Computed values

| crystal | symmetry | case | functional | remark | specific surface energy [J/m2] |
|---|---|---|---|---|---|
| CaPd5As2 | Immm, no. 71 | (100) surface | r2SCAN | - | 1.04 |
| MnNb8Mo3O32 | P1, no. 1 | (100) surface | r2SCAN | may be polar | 0.86 |
| Mg3RhSn | Cmcm, no. 63 | (112) surface | PBEsol | - | 1.04 |
| AlSbI6 | C2/m, no. 12 | (11-1) surface | r2SCAN+rVV10 | - | 0.11 |